DFT results

## amorphous mixed oxide of indium, gallium and zinc in the atomic proportions 1:4:1, H atom (neighbours Ga at 1.66 Å (which has 3 O), Ga at 1.84 Å (4 O); nearest O at 2.69 and 2.72 Å) at an O vacancy holding one H (charge 0; as H on metal; the missing O was bonded to 1 In and 2 Ga; nearest metals Ga at 1.7 Å, Ga at 2.1 Å, In at 3.0 Å, Ga at 3.2 Å and Ga at 3.3 Å)
LAK on r2SCAN geometries results
remark: not checked against measurements; a learned potential made the glass; it may ionize in a larger cell; this form is never the stable one in HSE06
¹H Fermi contact hyperfine coupling: 9.8 MHz
¹H HFCC (smallest-magnitude principal component): 7.8 MHz
middle eigenvalue of the ¹H hyperfine matrix (ordered by magnitude): 8.3 MHz
largest-magnitude principal value of the ¹H hyperfine tensor: 13.2 MHz

## low-density a-InGaZnO4 (ρ = 5.53 g/cm³), H atom (neighbours Ga at 1.60 Å (which has 3 O), Zn at 1.87 Å (4 O), In at 2.44 Å (4 O); nearest O at 2.63 and 2.65 Å) at an O vacancy holding one H (charge 0; as H on metal; the missing O was bonded to 1 In, 1 Ga and 1 Zn; nearest metals Ga at 1.7 Å, Zn at 2.2 Å, In at 2.3 Å, Ga at 2.8 Å and Ga at 3.3 Å)
LAK on r2SCAN geometries results
remark: not checked against measurements; a learned potential made the glass; it may ionize in a larger cell; this form is never the stable one in HSE06
¹H Fermi contact hyperfine coupling: 14 MHz
¹H HFCC (smallest-magnitude principal component): 7.2 MHz
middle eigenvalue of the ¹H hyperfine matrix (ordered by magnitude): 7.3 MHz
largest-magnitude principal value of the ¹H hyperfine tensor: 27.4 MHz